Computed values

* BaAlSi in P-6m2, La substituting for Ba, 1 in 8: optB88-vdW (remark: doubtful: it includes the strain energy of another functional's geometry) ΔE_sub -0.07 eV
* CuInS2 in P3m1, (11-20) surface, 7.9 Å film: DFT-PBE ionization potential (IP) 4.92 eV [expt.: CuInS2 (I-42d): ionisation energy = 5.05 eV]
* sudovikovite (platinum diselenide), sheet, 1-layer: DFT (LDA) ionization potential (IP) 5.89 eV
* H₅AsP₂O₁₀ in P1̄: rev-vdW-DF2 mean atomic volume 9.7 A^3/atom
* SnSb₂Te₄, Ga-for-Sn substitution in a sheet, sublattice concentration 1/4: RPBE (remark: doubtful: it includes the strain energy of another functional's geometry) ΔE_sub 0.48 eV
* Hf3Zr2S10 in C2/m: PBE+D3(BJ) (remark: doubtful) electron effective mass m* 0.58 m_0
* ordered Zr₀.₅Ti₀.₅Si in P2₁/m: PET-OMAD-S (machine-learned potential) mean atomic volume 16.0 A^3/atom
* ScGaO₃ in R32: DFT-PBEsol theoretical band gap 3.88 eV
* Li₂BaGa₂ in I4/mmm, (100) surface, 9.9 Å thick: WC theoretical band gap 0.00 eV
* GaAlO₃ in R3c, (112̄0) surface, 9.8 Å thick: DFT-PBE CBM depth below vacuum 4.92 eV
* chromium dioxide (CrO₂), (001) film, ~7 Å thick, outermost O replaced by Se: DFT-PBEsol average nearest-neighbor distance ⟨d_NN⟩ 1.909 Å, thickness between the outermost atoms 8.046 Å, nearest-neighbor distance between a substituted site and the rest of the film 2.165 Å
* rock-salt BaS in Fm-3m, neutral Cu interstitial, 32-atom cell, S-rich: SevenNet-0+D3(BJ) (machine-learned potential) energy of formation 1.44 eV
* silicon carbide (SiC) in R3m, Al-for-Si substitution, -1% (111) epitaxial strain, dopant fraction 1/16: MS2 (remark: doubtful: it includes the strain energy of another functional's geometry) ΔE_sub 1.71 eV
* Li₃Cl₂I in I4/mmm, (100) surface, 5.8 Å thick: DFT (LDA) (remark: doubtful: the cell's symmetry or starting geometry may have kept it from a lower structure) CBM depth below vacuum 2.34 eV
* HfSnO4, (010) film, about 7 Å thick ({100} on the underlying tetragonal axes), with S for the outermost O: HSE06@PBE CBM depth below vacuum 5.04 eV
* Sr₂ZrRuO₆ in I4/m: DFT (LDA) E_f -3.14 eV/atom